Simulation summary

HSE06 on r2SCAN geometries gives an O atom (bonded to 2 Ga and 1 Zn; 3.04 Å from the defect) at an O vacancy holding two H (charge +2; as one H on metal and a hydroxyl; the missing O was bonded to 3 In and 1 Zn; nearest metals In at 2.0 Å, In at 2.3 Å, In at 2.4 Å, Zn at 2.4 Å and Zn at 3.0 Å) in amorphous InGaZnO4 (remark: such values missed their lab check; a learned potential made the glass) a ¹⁷O NMR quadrupolar coupling parameter C_Q of 4.52 MHz.